Simulation summary

r2SCAN+rVV10 run on amorphous phase of LaAlO3, reaction Al-O + CH3OH → Al-OCH3 + H-O of one molecule with one Al-O bond, at one 1.78 Å bond picked for a low transition state and for a low product, with the attacked Al bonded to 4 O, and the leaving O to 3 Al and 1 La at angles of 91°, 92° and 175° to the bond, at the transition state (remark: a learned potential made the glass; other bonds change too; the attacked bond doesn't fully break) finished: magnitude of the imaginary frequency with all other glass atoms fixed = 91 cm⁻¹, Al–O distance (attacked atom to leaving atom) = 1.94 angstrom, d(Al–O) between the attacked atom and the O from the molecule = 2.08 angstrom, internuclear distance r from the transferred H to the O of the attacking molecule = 1.07 angstrom, leaving O–transferred H separation = 1.41 angstrom